Computed values

| Compound | Case | Method | Remark | Initial-state O 1s binding-energy shift (relative to its element's mean in the defect-free film) [eV] | Initial-state O 1s binding-energy shift (relative to the same atom without the defect) [eV] |
|---|---|---|---|---|---|
| reduced-density amorphous InGaZnO4 (ρ = 4.75 g cm⁻³) | O atom (bonded to 1 In and 2 Ga; 3.64 Å from the defect) at interstitial H (charge -1; as H on metal; nearest metals In at 1.9 Å, Zn at 1.9 Å, In at 2.3 Å, Ga at 3.1 Å and In at 3.3 Å) | DFT (r2SCAN) | not checked against measurements; a learned potential made the glass; usually not the lowest form at this charge; includes a lasting rearrangement of the glass; without the cell's charged background, about 0.2 eV higher per unit of positive charge; with the core hole its sign may differ | -0.22 | 0.03 |